Calculated properties

Compound  Space group  Theory  Incompressibility [GPa]  measured
CuMnPO4  Cmcm, no. 63  r2SCAN+U  135  -
KNaMnO2  Cccm, no. 66  r2SCAN+U  57  -
Ca3Tl4  R-3  r²SCAN  36  -
chalcopyrite lithium indium ditelluride  -  r²SCAN  26  -
GaAlSb2  I-42d, no. 122  r²SCAN  55  -
AgHg2GaS4  I-42m, no. 121  r²SCAN  63  -
BaMg2O3  C2/m, no. 12  r²SCAN  84  -
Ga4GeAs2Te  I-42m, no. 121  r2SCAN+rVV10  64  -
Cs2KTa(O2)4  I-42m, no. 121  r²SCAN  31  -
Pd5Al3  Pbam, no. 55  r²SCAN  175  -
ZnSiN2  I-42d  r²SCAN  217  -
monoclinic lanthanum orthoniobate  -  r2SCAN+rVV10  123  bulk modulus = 111 GPa
InAlSeS2  Cmc21  r2SCAN+rVV10  38  -
Cr2VTe4  C2/m, no. 12  r²SCAN  52  -
B2 YCd  Pm-3m, no. 221  r²SCAN  62  -
Sc5P3  P63/mcm, no. 193  r2SCAN+rVV10  107  -
LaFeSi  P4/nmm, no. 129  r²SCAN  63  -
LaZn9Al2  I41/amd, no. 141  LDA  97  -
CaCoSi2O6 pyroxene  -  r2SCAN+U  119  -
NaPrPb  P63/mmc, no. 194  r²SCAN  42  -
lautite (CuAsS)  -  r2SCAN+rVV10  80  -
Ga2SbP  I-42d, no. 122  r²SCAN  68  -
KInTe2  I4/mcm, no. 140  r2SCAN+rVV10  22  -
Mg2ZnTe3  Cc, no. 9  r2SCAN+rVV10  43  -
AgCrF6  P-1, no. 2  r2SCAN+U  31  -
Cd3Te2Se  Imm2, no. 44  r2SCAN+rVV10  46  -
BaIn  Cmcm, no. 63  r2SCAN+rVV10  26  -
NpRu6Al5  Cmmm  r²SCAN  211  -
Ni7Zn6Ge2  Fd-3m, no. 227  r²SCAN  159  -
Sc2Ge3  Immm, no. 71  r²SCAN  88  -
Cu2InBS4  I-42m  r²SCAN  95  -
LuP3O9 (lutetium metaphosphate)  Cc, no. 9  r²SCAN  39  -